First-principles data

Calculations on a Si atom (bonded to 3 Cl and Si, and to O of the surface) of intact adsorbed Si2Cl6 on β-Si3N4(0001) with 6.0 OH and 6.0 NH per nm² (coverage 0.67 per nm²) with PBEsol ΔSCF on r²SCAN+rVV10 geometries (remark: its lab check passed, but had no case like this; the surface is metastable, as it has a lower form; partly dissociated, with a bond stretched by over 18%; a bond of the surface opens) yield a core-level Si 2p3/2 binding energy (from the vacuum level of the adsorbate-free surface, calibrated to one measured line) of 108.04 eV and a core-level Si 2p3/2 binding-energy shift (relative to the substrate's own line) of 1.11 eV.
Calculations on a surface Si atom (bonded to 2 Si and Ge, and to F of the adsorbate; 2.9 Å below the adsorbate-free surface's top heavy atom) beside reacted ClF3 (split into Cl (on Si) and 3 × F (on Si)) on Si$_{0.5}$Ge$_{0.5}$(100) with Si–OH and Ge–H on every dimer, alternating sides along the dimer row (surface coverage 0.82 nm⁻²) with PBEsol ΔSCF on r²SCAN+rVV10 geometries (remark: one random arrangement of the alloy; other products may be lower) yield a core-level Si 2p3/2 binding energy (from the vacuum level of the adsorbate-free surface, calibrated to one measured line) of 104.69 eV and a core-level Si 2p3/2 binding-energy shift (relative to the substrate's own line) of 0.93 eV.